Simulation summary

crystal & symmetry & system & functional & remark & result \\
\hline
low-density non-crystalline InGaZnO4 (mass density 5.53 g/cm³) & - & O atom (neighbours Ga at 1.81 Å (which has 4 O), Ga at 1.83 Å (4 O); 2.63 Å from the defect) at an O vacancy holding one H (charge +1; as H on metal; the missing O was bonded to 1 In, 2 Ga and 1 Zn; nearest metals Ga at 1.7 Å, In at 2.5 Å, Ga at 2.6 Å, Zn at 2.7 Å and Ga at 3.4 Å) & r2SCAN ΔSCF & not checked against measurements; a learned potential made the glass; without the cell's charged background, about 0.2 eV higher per unit of positive charge & O 1s BE shift vs. mean O BE of the defect-free film -0.51 eV \\
tetragonal BaPdGe3 & I4mm, No. 107 & geometry optimized at the r²SCAN level & r2SCAN + Boltzmann transport with a constant mean free path & not checked against measurements & transverse orbital magnetoresistance ratio averaged over three axes for field times mean free path of 100 T nm 1.5 %; transverse orbital magnetoresistance ratio averaged over three axes for field times mean free path of 1000 T nm 43 %; orbital LMR at B × MFP = 100 T nm (mean of three axes) 0.72 %; orbital LMR at B × MFP = 1000 T nm (mean of three axes) 15 % \\
homogeneous gas reaction MoO2Cl2 + SiH4 → Mo(SiH3O)(OH)Cl2 (addition route) & - & - & transition-state theory with Eckart tunneling on ωB97M-V//ωB97X-D3(BJ) & not checked against measurements; needs a change of spin, so may be far slower; may be far slower at low pressure; a path in another spin may be far faster & log10 of the ratio of the singlet-path reaction rate to the collision rate at 100 °C in the high-pressure limit -28.9; log10 of the ratio of the singlet-path reaction rate to the collision rate at 200 °C in the high-pressure limit -23.8; log10 of the ratio of the singlet-path reaction rate to the collision rate at 300 °C in the high-pressure limit -20.4; log10 of the ratio of the singlet-path reaction rate to the collision rate at 400 °C in the high-pressure limit -18.0 \\
2H-aluminum nitride & - & carbon at the nitrogen position, N↑ − N↓ equivalent to 0 μB at q = +5 and 1 μB at q = +4, higher-lying local minimum at q = +4 & r2SCAN & it has rearranged away from the named sites; an unsure charge correction; one charge would lose its carrier to a band; such barriers missed their lab check, and real ones can be far lower & hole capture barrier E_b (classical, CCD, initial charge state q = +4) 0.37 eV; Marcus hole-capture barrier, q = +4 0.35 eV \\
a-In–Ga–Zn–O with cation ratio In:Ga:Zn = 2:1:1 & - & Zn atom (bonded to 4 O at 1.96 to 2.12 Å), undefected host, quenched structure no. 6 & r2SCAN with semicore states & such values missed their lab check; a learned potential made the glass & nuclear quadrupole coupling constant C_Q of ⁶⁷Zn -24.6 MHz \\
aminated monoclinic HfO2(001) (3.8 bridging NH2/nm², 3.8 bridging OH/nm²) after adsorption of 1.9 HCl/nm² & - & periodic surface cell, 1.05 nm² in area & HSE06//r2SCAN+rVV10 & a rebuilt layer, which a real surface needn't reach; the starting surface has a lower form & change in the vacuum level from the unmodified surface, with potentials aligned deep in the slab -0.62 eV \\
wurtzite zinc oxide & P63mc, No. 186 & interstitial nitrogen atom, q = +1, S = 1, approx. Cs point group & DD-PBE0 on HSE06 geometries & - & combined contribution of all nitrogen atoms to the net spin magnetisation 1.15 electrons; combined contribution of all oxygen atoms to the net spin magnetisation 0.71 electrons; combined contribution of all zinc atoms to the net spin magnetisation 0.14 electrons \\
gaseous MgH2⁻ & - & doublet, anion of: magnesium dihydride & ωB97X-D3(BJ) & the ion is at best metastable & Hirshfeld atomic charge of Mg -0.34 e; Hirshfeld (stockholder) charge of each H atom -0.33 e; Hirshfeld spin population on the Mg atom 0.90; Hirshfeld spin on each H 0.05 \\
a-In–Ga–Zn–O with cation ratio In:Ga:Zn = 4:2:3 & - & metal atom (of those within 4 Å) whose 1s level changes most at an O vacancy (charge +2) & HSE06 ΔSCF on r2SCAN geometries & not checked against measurements; a learned potential made the glass; some sites include a lasting rearrangement of the glass & 1σ spread of the In 3d core-level binding-energy shift over 8 sites where that atom is In 0.14 eV \\
tetragonal tungsten disilicide (WSi2) & I4/mmm, No. 139 & C11b structure, equibiaxial tension in the (100) plane, out-of-plane stress relaxed & r2SCAN & - & lowest Christoffel eigenvalue ρv² over all propagation directions (6% biaxial strain) 118.1 GPa; lowest Christoffel eigenvalue ρv² over all propagation directions (8% biaxial strain) 84.4 GPa \\
adsorbate-free Ir(111) & - & surface Ir atom (bonded to 9 Ir, and to C and Co of the adsorbate; 0.2 Å above the adsorbate-free surface's top heavy atom) beside intact adsorbed CoCp2, adsorbed at an areal density of 0.98/nm² & RPBE ΔSCF on r2SCAN+rVV10 geometries & its lab check passed, but had no case like this; partly dissociated, with a bond stretched by over 18% & Ir 4f7/2 binding energy (referenced to the Fermi level, calibrated to one measured line) 60.53 eV; Ir 4f7/2 core-level shift with respect to the substrate line -0.27 eV \\
BN monolayer supported on a polar α-In2Se3-like Ga2Se3 monolayer & - & √7×√7 on √3×√3 cells, rotated by 11°, the polar layer strained to fit, the polar layer's dipole away from BN, which lies on its sixfold side & r2SCAN+rVV10 & not checked against measurements & valence band maximum relative to the vacuum above (at K in the supercell's folded zone) -6.063 eV; VBM weight on layer 1 from the bottom 3 %; VBM weight on layer 2 from the bottom 97 %; conduction band minimum at the supercell Γ point relative to the vacuum level above -4.892 eV; layer-projected weight of the conduction band minimum (CBM) on layer 1 from the bottom 100 %; layer-projected weight of the conduction band minimum (CBM) on layer 2 from the bottom 0.00 % \\
Kr–Hf pair (neutral atoms, isolated) & - & lowest electronic state found, unrestricted calculation & scalar-relativistic Hartree-Fock & unlike r2SCAN's & excess of α over β electrons at an interatomic distance of 0.4 Å 2; excess of α over β electrons at an interatomic distance of 0.5 Å 2; excess of α over β electrons at an interatomic distance of 1.2 Å 4; excess of α over β electrons at an interatomic distance of 1.3 Å 2; excess of α over β electrons at an interatomic distance of 1.4 Å 2; excess of α over β electrons at an interatomic distance of 1.5 Å 2 \\
SiH2(NEt2)2 adsorbed on a free monolayer of MoS2 & - & intact molecule, surface coverage 0.72 nm^-2 & r2SCAN+rVV10 & - & deformation energy of the substrate 0.00 eV; molecular deformation energy on adsorption 0.07 eV; interaction energy of the deformed adsorbate and surface -0.74 eV; nonlocal dispersion contribution to the adsorption energy -0.59 eV \\
amorphous InGaO_x (In/Ga = 2/1) & - & O atom (bonded to 3 In and 1 Ga; 3.30 Å from the defect) at interstitial H (charge -1; as a hydroxyl; nearest metals Ga at 2.4 Å, In at 2.4 Å, Ga at 2.4 Å, In at 2.7 Å and Ga at 2.7 Å) & HSE06 on r2SCAN geometries & such values missed their lab check; a learned potential made the glass; the structure isn't a minimum in HSE06; metals trap two of the electrons, and in HSE06 such forms are almost never as stable as charge +1 & C_Q (e²qQ/h) of ¹⁷O 3.41 MHz \\
non-crystalline TiO2 with 4.1 surface OH groups per square nanometer & - & reaction butanal → C4H7O* + H* (as an enolate), 1.46 nm² of surface per supercell & HSE06-D3(BJ)//r2SCAN+rVV10 & not checked against measurements; one patch of a glass that a learned potential made & reaction energy from the separated reactants to the adsorbed products, with the surface annealed -0.61 eV \\